Calculated properties

Al5ZnTi6 (Cmmm, No. 65) by r²SCAN -> shear modulus of elasticity 72.7 GPa, E-modulus 180 GPa, Poisson ratio 0.24, mass density 4.21 g/cm³, B 114 GPa, A^U 1.3